| crystal | case | functional | remark | 0 K thermochemical limit for the reaction [eV] |
|---|---|---|---|---|
| gas-phase ion-pair formation e⁻ + NiF(dmap) → Ni(dmap)⁺ + F⁻ + e⁻ | dmap: 1-dimethylamino-2-propoxo | B2GP-PLYP-D3(BJ)//ωB97X-D3(BJ) | not checked against measurements | 8.39 |